Calculated properties

r2SCAN gives Ni8PtP2 [Cm] a colour CIELAB (L*) of 80, a colour CIELAB (a*) of 1, a colour CIELAB (b*) of 5 and a colour CIELAB (C*) of 5.